Calculated properties

clean W(110), reaction MoCl5 → MoCl4* + Cl* at a full inhibitor layer of benzotriazole (bound by benzotriazole → C6H5N3*; 2.0 per nm²), 1.48 nm² surface unit cell, gas-phase pressure of 10 Pa
functional: transition-state theory on rev-vdW-DF2//r2SCAN+rVV10
remark: not checked against measurements; an unconfirmed saddle; its electronic state is in doubt; the inhibitors move aside, over an unknown barrier; with estimated vibrations
log10 of the net rate per site in s⁻¹ at 250 °C, for this reaction in the absence of competing ones: 4.1
log10 of the net rate per site in s⁻¹ at 400 °C, for this reaction in the absence of competing ones: 4.1
log10 of the net rate per site in s⁻¹ at 550 °C, for this reaction in the absence of competing ones: 4.0